| Crystal | Symmetry | Theory | Remark | Excess of the least direct gap over the band gap by DD-r2SCANH [eV] |
|---|---|---|---|---|
| SmYO2Br2 | Pmma, orthorhombic | DD-r²SCANH | 4f levels left out | 0.00 |
| KNbO2 (potassium niobium oxide) | P63/mmc, hexagonal | DD-r²SCANH with spin-orbit coupling | - | 0.34 |
| LiAlTiO4 (lithium aluminum titanium oxide) | P4122, tetragonal | DD-r²SCANH | - | 0.05 |
| SiAs2O7 | P21, monoclinic | DD-r²SCANH with spin-orbit coupling | - | 0.00 |
| ScSbS3 | R-3, rhombohedral | DD-r²SCANH with spin-orbit coupling | - | 0.35 |
| Rb2AgSbO4 | P4/mmm | DD-r²SCANH with spin-orbit coupling | - | 0.63 |
| RbGaH3 (rubidium gallium hydride) | P21/c, monoclinic | DD-r²SCANH with spin-orbit coupling | - | 0.12 |
| W2O3(BO3)2 | R-3c | DD-r²SCANH with spin-orbit coupling | - | 0.09 |
| lanthanum dioxymonocyanamide | P-3m1, trigonal | DD-r²SCANH with spin-orbit coupling | - | 0.00 |
| Sm4CdZnPd2O12 | P-1 | DD-r²SCANH | 4f levels left out | 0.00 |
| CuGaSi2P4 | I-42m, tetragonal | DD-r²SCANH with spin-orbit coupling | - | 0.11 |
| Sn3MoTe3O2F16 | C2 | DD-r²SCANH with spin-orbit coupling | - | 0.02 |
| GeSeS | C2/c, monoclinic | DD-r²SCANH with spin-orbit coupling | - | 0.06 |
| Ga5Al3SiO14 | R3, rhombohedral | DD-r²SCANH with spin-orbit coupling | - | 0.10 |
| CaLu2ZrSeS5 | P1, triclinic | DD-r²SCANH with spin-orbit coupling | - | 0.63 |
| Ba3O2(O2) | P4/nmm, tetragonal | DD-r²SCANH with spin-orbit coupling | - | 0.30 |